Calculated properties

formula	space group	system	method	remark	result
InGaZnO$_{4}$ (amorphous, low density, 4.75 g/cm³)	-	In atom (with a share of the trapped electrons; neighbours O at 2.10, 2.23, 2.31, 2.43 and 2.45 Å; nearest metal In at 2.81 Å; 2.02 Å from the defect) at an O vacancy (charge 0; the missing O was bonded to 3 In and 1 Ga; nearest metals In at 2.0 Å, Ga at 2.0 Å, In at 2.2 Å, In at 2.5 Å and Zn at 3.5 Å)	LAK ΔSCF on r²SCAN geometries	not checked against measurements; a learned potential made the glass	core-level In 3d binding-energy shift (relative to its element's mean in the defect-free film) -0.29 eV
a-InGaO (In:Ga = 3:1)	-	In atom (with a share of the trapped electrons; neighbours O at 2.15, 2.18, 2.21 and 2.29 Å; nearest metal In at 3.12 Å; 3.82 Å from the defect) at interstitial H (charge -1; as a hydroxyl; nearest metals In at 2.6 Å, In at 2.6 Å, In at 3.2 Å, Ga at 3.2 Å and In at 3.3 Å)	HSE06 ΔSCF on r²SCAN geometries	not checked against measurements; a learned potential made the glass; it may ionize in a larger cell; metals trap two of the electrons, and in HSE06 such forms are almost never as stable as charge +1; without the cell's charged background, about 0.2 eV higher per unit of positive charge	core-level In 3d binding-energy shift (relative to its element's mean in the defect-free film) -0.32 eV
zinc-blende InP	-	P monovacancy, charge +1, atom: In with 3 P at 2.51 Å, 2.9 Å from the defect	PBEsol ΔSCF on r²SCAN geometries	such values missed their lab check, which had only other elements; one k-point can split like atoms by about 0.3 eV	core-level In 3d binding-energy shift (relative to the perfect crystal) 0.62 eV
bixbyite In$_{2}$O$_{3}$	#206	Pb atom occupying an In lattice site, charge +1, on the In site with 6 O at 2.13 to 2.23 Å, atom: In with 6 O at 2.11 to 2.26 Å, 3.4 Å from the defect	r²SCAN ΔSCF	such values missed their lab check, which had only other elements	core-level In 3d binding-energy shift (relative to the same site in the perfect crystal) 0.41 eV; core-level In 3d binding-energy shift (relative to the mean over In's sites in the perfect crystal) 0.42 eV; initial-state part of the In 3d shift (relative to the same site in the perfect crystal) 0.42 eV; final-state (screening) part of the In 3d shift (relative to the same site in the perfect crystal) -0.01 eV